Calculated properties

Formula  System  Theory  Remark  Al–H distance in the transition state, breaking bond [Å]  ν_imag of the transition state (magnitude, slab frozen) [cm⁻¹]  net QTAIM charge on the adsorbate in the transition state [e]  ΔZPE‡ (forward) [eV]
reaction AlH3(N(CH3)3)* → AlH2(N(CH3)3)* + H* on Al-terminated Al3Ta(110) precovered with 7.2 Br per nm²  periodic surface cell of 1.4 square nanometres  rev-vdW-DF2  the layer has a lower arrangement that the search missed; the surface itself rearranges; may include a further rebuilding of the surface  2.33  240  -0.72  0.00